[MACE-MPA-0 (machine-learned potential)] SrNi2Ga2 (Fddd, #70): ΘD (elastic) = 200.3 K
[r2SCAN] MnCu3Te4 (P-43m, #215) (remark: doubtful): ΘD (elastic) = 175.0 K
[PBEsol] K6H2ClF3 (Cm, #8): ΘD (elastic) = 292.8 K
[r2SCAN] Cu2Se (Cmcm): ΘD (elastic) = 226.9 K [measured: Cu2Se (α, Fm-3m): Debye temperature 235 K]
[HSE06] ZrV2S (Cmcm, #63): ΘD (elastic) = 577.4 K
[PBEsol] BaLa2Pt (R-3m, #166): ΘD (elastic) = 106.7 K
[PET-OMat-S (machine-learned potential)] CaNiSi2 (P63/mmc, #194): ΘD (elastic) = 429.3 K
[r2SCAN] RuPd8 (I4/mmm): ΘD (elastic) = 328.9 K
[PBEsol] AgNa2Cl3 (P-3m1, #164): ΘD (elastic) = 228.5 K
[r2SCAN] Rb4Mg2SnSi (Amm2, #38), in the Cs4Mg2SnSi lattice: ΘD (elastic) = 129.6 K
[HSE06] TiAg (I41/amd, #141) (remark: doubtful): ΘD (elastic) = 302.6 K
[r2SCAN] BaAl2Hf2O8 (P-3, #147): ΘD (elastic) = 291.8 K
[r2SCAN] Ga2B4AsSb5 (Pmm2): ΘD (elastic) = 398.2 K
[MACE-MPA-0 (machine-learned potential)] TiPdSi (P-62m, #189): ΘD (elastic) = 430.0 K
[r2SCAN] Ba3Mg2Cu2As4 (P-3m1, #164): ΘD (elastic) = 298.3 K
[r2SCAN] ScIrCoGe (F-43m, #216), in the ScIrCoSn lattice: ΘD (elastic) = 257.0 K
[LDA] NaAlSe2 (P-3m1): ΘD (elastic) = 339.2 K
[PBEsol] KSbF4 (C2, #5): ΘD (elastic) = 175.2 K
[PBEsol] RbZnCoH6 (P312, #149): ΘD (elastic) = 330.2 K
[PET-OMat-S (machine-learned potential)] YNiIn (Pnma, #62): ΘD (elastic) = 246.4 K
[r2SCAN] HgAt2 (I-42d): ΘD (elastic) = 71.83 K
[PBEsol] Hf2PdN (Cmcm, #63): ΘD (elastic) = 328.2 K
[r2SCAN] VGe2 (Fddd, #70): ΘD (elastic) = 468.8 K
[r2SCAN] MnSi2 (P4/mmm, #123): ΘD (elastic) = 673.7 K
[r2SCAN] GaAlNSb (Pmc21, #26): ΘD (elastic) = 362.9 K
[PBEsol] Pt2Cu7 (Immm, #71): ΘD (elastic) = 318.1 K
[r2SCAN] SrScS2 (R-3m, #166), in the CaScS2 lattice: ΘD (elastic) = 471.5 K
[r2SCAN] Lu6Zn4CdSi (Cmmm), on the lattice of Sc6Zn4CdSi: ΘD (elastic) = 280.1 K
[HSE06] Li2MgY3S6 (C2/m, #12): ΘD (elastic) = 413.9 K
[PET-OMAD-S (machine-learned potential)] Sn2Si2CGe3 (Cmm2, #35): ΘD (elastic) = 322.8 K
[PBEsol] Al2GeSe (I-42d, #122): ΘD (elastic) = 336.1 K
[PBEsol] TiNbGe2Si2 (F222, #22): ΘD (elastic) = 571.6 K